Calculated properties

C40 CrSi₂ (space group P6₂22), +4.5% uniaxial strain parallel to [112̄0] by MACE-MPA-0 (machine-learned potential) => lowest optical phonon at the zone centre (negative if imaginary) 173.2 cm⁻¹
KCuC₂ (space group P4/mmm) by HISS+SOC => lowest optical phonon at the zone centre (negative if imaginary) 67.54 cm⁻¹
InGeBi (space group Cm) by PBEsol (remark: without LO-TO splitting) => highest zone-center phonon frequency 105 cm-1
K₂Rb₂SeTe (space group R3m) by WC (remark: doubtful: it includes the strain energy of another functional's geometry) => energy of mixing from Rb4SeTe and K4SeTe in the R-3m structure 6.860 meV/atom
AlB2-type TiB₂, +2.4% biaxial strain parallel to (101̄0), zero out-of-plane strain by PET-MAD-S 1.6 (machine-learned potential) => lowest optical phonon at the zone centre (negative if imaginary) 450.3 cm⁻¹
LuNbSi (space group P4/nmm) by PET-OMat-S (machine-learned potential) => volume 20 Å³/atom
K₂SnPbF₆ (space group Pm) by rev-vdW-DF2 (remark: doubtful: it includes the strain energy of another functional's geometry) => energy of mixing from KSnF3 and KPbF3 in the P21/m structure 1.911 meV/atom
PbZn₄Te₂Se₃ (space group Cm) by rev-vdW-DF2 => formation energy -0.5 eV/atom
C₂H₃AgClN (space group P2₁/m), 1.5 GPa by r2SCAN+D3(BJ) => longest distance from Cl to its first shell of neighbours 2.589 Å, change in volume -7.847 %
Ba2BiNbO6 (space group R-3) by r2SCAN+D3(BJ)-ATM => volume 16 Å³/atom
LaYTl2S4 (space group P2/m) by r2SCAN => lowest optical phonon at the zone centre (negative if imaginary) 29.65 cm⁻¹, mean electronic relative permittivity 6.397, long-wavelength refractive index (mean over directions) 2.529
InSH (space group P6̄m2) by LDA => volume 14 Å³/atom
LaPdGaAl₂ (space group Imm2) by PBEsol => lowest optical phonon at the zone centre (negative if imaginary) 75.59 cm⁻¹, electron-phonon coupling constant λ 0.460, electrons' mean free path at 300 K 5.974 nm
LiGaS2 (space group I-42d) by PET-OMat-S (machine-learned potential) => elastic constant C44 35.14 GPa, Poisson's ratio (Hill average) 0.270, longitudinal speed of sound in a polycrystal 5.152 km/s, transverse speed of sound in a polycrystal 2.892 km/s, elastic Debye temperature 350.2 K
spinel Mg₂GeO₄, 9 GPa by PET-OMat-S (machine-learned potential) => lowest optical phonon at the zone centre (negative if imaginary) 208.8 cm⁻¹, mean lattice thermal conductivity at 300 K 43.76 W/(m K), mean lattice thermal conductivity at 300 K with a single isotope of each element 46.48 W/(m K)
Fe₂NiPd (space group Cmmm), at the lattice parameters of Fe₂PtPd by PBEsol+DMFT => largest lasting moment of a d shell in the paramagnet 2.692 μB, largest instantaneous moment of a d shell 2.862 μB
stannite Cu2HgSiTe4 (space group I-42m), +1% biaxial strain in the (110) plane by r2SCAN => lowest optical phonon at the zone centre (negative if imaginary) 35.85 cm⁻¹
RaCaSeTe (space group R3m) by r2SCAN => volume 36 Å³/atom
SrMg5P4 (space group P-3m1) by HSE06 => theoretical smallest direct gap 2.652 eV, hole mass (harmonic mean over directions) 0.332 m_e
Cu₂CdGeSe₂S₂ (space group P1) by HSE06 => theoretical band gap 1.3 eV
NbNi₆Si (space group P6̄m2) by r2SCAN+rVV10 => theoretical band gap 0.0 eV
FeRhAl₂ (space group P4/mmm) by r2SCAN => net magnetic moment 0.1 μB/atom
Al₂TaNbSe₈ (space group Immm) by r2SCAN => density 5.705 g/cm³, mean distance to the nearest neighbour 2.499 Å, lattice constant a 7.260 Å, lattice constant b 8.498 Å, lattice constant c 9.054 Å, mean distance from the Se site to its 3 nearest neighbours 2.557 Å
InRhPdZn (space group F4̄3m) by PET-OMAD-S (machine-learned potential) => elastic constant C11 139.5 GPa, elastic constant C12 163.9 GPa, elastic constant C44 75.22 GPa
Ga₅AlN₅As (space group P3m1) by PBEsol => lowest optical phonon at the zone centre (negative if imaginary) 48.78 cm⁻¹
InGa₂P₃ (space group I4̄m2) by r2SCAN => lowest optical phonon at the zone centre (negative if imaginary) 71.68 cm⁻¹, mean lattice thermal conductivity at 300 K 51.39 W/(m K), lattice thermal conductivity across the c axis at 300 K 57.99 W/(m K), mean lattice thermal conductivity at 300 K with a single isotope of each element 53.70 W/(m K)
HfTaW₄ (space group Cmmm), at the lattice parameters of TiTaW₄ by optB88-vdW => density of states within about 0.2 eV of the Fermi level 0.569 states/eV per atom
Pb₃Cd₂S₅ (space group R3̄m) by HSE06 => theoretical smallest direct gap 1.468 eV, hole mass (harmonic mean over directions) 0.544 m_e
Hf2Ta2CN2 (space group Imm2) by PET-OMat-S (machine-learned potential) (remark: without LO-TO splitting) => highest zone-center phonon frequency 625 cm-1
Sr₂ZnTe₂F₂ (space group P4̄m2), +1.2% (100) biaxial strain by TM => mean in-plane stress, positive in tension 1.377 GPa
VFeF6 (space group R-3), +2% biaxial strain in the (0001) plane by PBEsol+DMFT => theoretical band gap 1.7 eV
CdSnAsSb (space group R3m), +4.5% uniaxial strain parallel to [0001] by PET-OMat-S (machine-learned potential) => lowest optical phonon at the zone centre (negative if imaginary) 37.94 cm⁻¹